compound  symmetry  case  method  remark  result
As4CdGePbZn  I-4  -  SG4  -  ΔHf 0.04 eV per atom
zirconium oxide (Zr3O2)  R-3c  (10-11) surface plane, 6.9 Å film  r2SCAN meta-GGA  -  density of states within about 0.2 eV of the Fermi energy 0.680 states/eV per atom
Zr-Ir-Co-Zn compound ZrIrCoZn  F-43m  (110) surface plane, 6.5 Å film  DFT (PBEsol)  -  electron work function 4.41 eV
CaMoO4  I41/amd  (110) surface, 7.8 Å film  MS1  -  EA 3.62 eV
Mg-Au-In compound Mg4Au2In  R-3m  neutral Mg self-interstitial, 28-atom cell, from the pure elements  HSE06 hybrid DFT  doubtful: it includes the strain energy of another functional's geometry  formation enthalpy 0.08 eV
Hg4Mg6S2Se7Te  Pm  -  r2SCANh  doubtful: it includes the strain energy of another functional's geometry  mixing energy relative to Hg2Mg3SSe4 and Hg2Mg3STe4 in the R3m structure -15.55 meV/atom
strontium sulfide (Sr4S3)  R-3m  (10-11) surface plane, 3.6 Å film  MS0  -  density of states within about 0.2 eV of the Fermi energy 0.365 states/eV per atom
As2Nb3P2Ta  Cm  -  r2SCAN meta-GGA  -  density of states within about 0.4 eV of the Fermi energy 0.217 states/eV per atom; mixing energy relative to Nb2AsP and Ta2AsP in the Cm structure -2.854 meV/atom
Y-Ni-In-Sn compound Y3NiIn3Sn2  P-62m  -  r2SCAN meta-GGA  -  calculated E_gap 0.00 eV
AsMgNi2O6  R3  Ag on the Ni site (site 2 of 2), 1 in 8  MS-PBEl  -  density of states within about 0.4 eV of the Fermi energy 0.166 states/eV per atom; spin polarization ratio near the Fermi energy 83.93 %; total spin moment ms of the cell 9.001 Bohr magnetons; highest spin magnetic moment among all atomic sites 1.516 Bohr magnetons
AtCl5La2  Pm  neutral At self-interstitial, 32-atom cell  TASK  -  total spin moment ms of the cell 1 Bohr magnetons; highest spin magnetic moment among all atomic sites 0.653 Bohr magnetons
W-Mn-Pd compound WMnPd14  P4/mmm  -  r2SCAN+rVV10  -  density of states within about 0.4 eV of the Fermi energy 0.956 states/eV per atom; spin polarization ratio near the Fermi energy -2.66 %; highest spin magnetic moment among all atomic sites 4.214 Bohr magnetons
titanium nickel phosphide (Ti5Ni4P4)  P-1  neutral Ti vacancy (11-fold site), 26-atom cell  BEEF-vdW  -  density of states within about 0.4 eV of the Fermi energy 0.730 states/eV per atom
nickel molybdenum germanide (Ni2MoGe3)  Pmc2_1  -  PET-OMat-S (machine-learned potential)  -  bulk modulus 151 GPa
Sc-Ir-Zn compound Sc5IrZn4  P4/mmm  Mg on the Sc site (site 1 of 3), 1 in 20  DFT (PBEsol)  -  density of states within about 0.4 eV of the Fermi energy 0.698 states/eV per atom
Ti-Pd-Ni compound TiPd6Ni  P4/mmm  -  DFT (PBEsol)  -  density of states within about 0.4 eV of the Fermi energy 1.304 states/eV per atom
zirconium niobium nitride (Zr3NbN4)  R-3m  (11-20) surface plane, 8.0 Å film  r2SCAN+rVV10  -  surface energy 3.04 J/m^2
barium molybdenum telluride (BaMo6Te8)  R-3  -  r2SCAN-L  doubtful: the average over energy may be far from the value at the Fermi level itself, and can even change the other way  density of states within about 0.4 eV of the Fermi energy 0.339 states/eV per atom
D022 Al3V  -  Sc on the vanadium site, 1 in 9  DFT (PBEsol)  -  density of states within about 0.4 eV of the Fermi energy 0.340 states/eV per atom
AuAg4Sn  -  (010) film, about 9 Å thick (on the ordered crystal's own axes), with In for the outermost Sn  HSE06 hybrid DFT  -  calculated E_gap 0.00 eV
SrSeV2O8  C2/m  -  r2SCAN meta-GGA  -  photon energy at which the absorption coefficient reaches 10 μm⁻¹ 2.447 eV; reflectance (589 nm) 21.57 %; n at 589 nm 2.735; n at 193 nm 2.398
LiLuSTe  P3m1  (11-20) surface, 8.2 Å film  r2SCAN meta-GGA  -  surface energy 0.58 J/m^2
Pt4Pd4Bi  I4/mmm  (100) surface, 16.9 Å film  rev-vdW-DF2  -  electron work function 4.97 eV
Mn-Ni-Ga compound MnNi2Ga3  P4/mmm  (110) surface plane, 5.8 Å film  r2SCAN meta-GGA  doubtful  spin polarization ratio near the Fermi energy -24.63 %